{"compound": "Ti3Co2In3 intermetallic", "space_group": "P-62m", "method": "r2SCAN", "Co quadrupolar coupling constant CQ (absolute value) [MHz]": 26.5, "highest Co NQR frequency [MHz]": 5.68, "EFG Vzz (In) [×10²¹ V/m²]": -9.11, "EFG asymmetry parameter η at the In site": 0.76, "In quadrupolar coupling constant CQ (absolute value) [MHz]": 170, "highest In NQR frequency [MHz]": 27.0}
{"compound": "Rh2SnBi intermetallic", "space_group": "P-6m2", "method": "r2SCAN", "E_form [eV per atom]": -0.34}